Computed values

r2SCAN+rVV10 run on Ir(111) (clean surface), Br atom (bonded to 2 Ir of the surface; one of 2 alike) of reacted SiBr4 (split into Br2Si (on Ir) and 2 × Br (on Ir)), coverage 0.98 per nm² (remark: other products may be lower) finished: minimum Br–Ir bond distance to the substrate = 2.57 Å, length of the longest bond from bromine to surface iridium = 2.58 Å, height above the topmost non-hydrogen atom of the adsorbate-free surface = 2.2 Å